First-principles data

r2SCAN meta-GGA gives a (001)-oriented surface of CsPt<sub>2</sub>Si<sub>2</sub> (I4/mmm) a workfunction of 0.8 eV.
r2SCAN meta-GGA gives a (112)-oriented surface of CaSi<sub>2</sub> (I4<sub>1</sub>/amd) a workfunction of 4.0 eV.
r²SCAN+rVV10 predicts that a (001)-oriented surface of SrPtAl (P4/nmm) has a workfunction of 2.3 eV.
r²SCAN+rVV10 gives a (001)-oriented surface of Th<sub>2</sub>BiSb<sub>3</sub> (P-4m2) a workfunction of 4.9 eV.
r2SCAN meta-GGA gives a (001)-oriented surface of LiMo<sub>2</sub>Ni<sub>7</sub> (C2/m) (treated as non-magnetic) a workfunction of 2.7 eV.
r²SCAN+rVV10 predicts that a (105)-oriented surface of ThSi2-type YbSi<sub>2</sub> has a workfunction of 4.2 eV.
r2SCAN meta-GGA gives a (40-1)-oriented surface of Lu<sub>2</sub>Hf (C2/m) a workfunction of 3.4 eV.
r²SCAN+rVV10 predicts that a (001)-oriented surface of ZrVP (Pnma) has a workfunction of 3.9 eV.
r²SCAN+rVV10 gives a (0001)-oriented surface of RbZr<sub>4</sub>N<sub>5</sub> (R-3m) a workfunction of 2.5 eV.
r²SCAN+rVV10 gives a (001)-oriented surface of LaPt (Pmma) a workfunction of 2.7 eV.
r2SCAN meta-GGA gives the (101) surface of ThRh2B2C (I4/mmm) a workfunction of 3.0 eV.
r2SCAN meta-GGA gives a (110)-oriented surface of LuPt<sub>2</sub>In (Fm-3m) a workfunction of 4.0 eV.
r2SCAN meta-GGA gives a (0001)-oriented surface of Ti<sub>3</sub>As<sub>4</sub>Se<sub>2</sub>S<sub>4</sub> (P-3m1) a workfunction of 5.6 eV.
r2SCAN meta-GGA predicts that a (10-12)-oriented surface of LaPdP (P6<sub>3</sub>/mmc) has a workfunction of 3.0 eV.
r2SCAN meta-GGA predicts that a (0001)-oriented surface of Ni<sub>3</sub>Sb<sub>2</sub>Se<sub>2</sub> (R-3m) (treated as non-magnetic) has a workfunction of 5.3 eV.
DFT (PBE) gives a (010)-oriented surface of ThCo (Cmcm) (treated as non-magnetic) a workfunction of 2.7 eV.
r²SCAN+rVV10 predicts that a (111)-oriented surface of IrSn<sub>2</sub> (Fm-3m) has a workfunction of 4.5 eV.
DFT (PBE) predicts that the (111) surface of AuCu3-type YIn3 (Pm-3m) has a workfunction of 3.9 eV.
r2SCAN meta-GGA gives the (101) surface of NiSb2 (Pnnm) (no spin) a workfunction of 4.8 eV.
r2SCAN meta-GGA predicts that the (001) surface of SrNiSi (Pnma) (no spin) has a workfunction of 2.5 eV.
r2SCAN meta-GGA predicts that a (001)-oriented surface of Sr<sub>2</sub>Pd<sub>2</sub>Tl (Immm) has a workfunction of 2.1 eV.
r2SCAN meta-GGA predicts that the (010) surface of CrB-type ZrAl (Cmcm) has a workfunction of 3.1 eV.
r2SCAN meta-GGA predicts that the (110) surface of LaTcSi (P213) has a workfunction of 2.3 eV.
DFT (PBE) gives a (11-20)-oriented surface of Pt<sub>2</sub>In<sub>3</sub> (P-3m1) a workfunction of 4.5 eV.
DFT (PBE) predicts that the (100) surface of BaRu4B4 (P42/n) has a workfunction of 4.3 eV.
DFT (PBE) predicts that the (001) surface of CsCu4Se3 (P4/mmm) has a workfunction of 1.5 eV.
r2SCAN meta-GGA predicts that a (111)-oriented surface of ZrIr (Pm-3m) has a workfunction of 3.2 eV.
r²SCAN+rVV10 gives a (111)-oriented surface of PdTl<sub>2</sub> (Fm-3m) a workfunction of 3.9 eV.
DFT (PBE) gives a (100)-oriented surface of ordered Mg<sub>0.5</sub>Cd<sub>0.5</sub> (Pmma) a workfunction of 3.9 eV.
DFT (PBE) gives a (0001)-oriented surface of BaLu<sub>2</sub>Rh<sub>6</sub> (P-3m1) a workfunction of 2.1 eV.
DFT (PBE) predicts that a (111)-oriented surface of L12 PdCu<sub>3</sub> has a workfunction of 4.8 eV.
r²SCAN+rVV10 predicts that a (110)-oriented surface of ThPtGe<sub>3</sub> (I4mm) has a workfunction of 4.3 eV.